DFT results

gaseous Mo(CO)4(py), name: tetracarbonyl(pyridine)molybdenum by ωB97M-V without VV10//ωB97X-D3(BJ) (remark: not checked against measurements) → mean static electronic polarisability 26.3 Å^3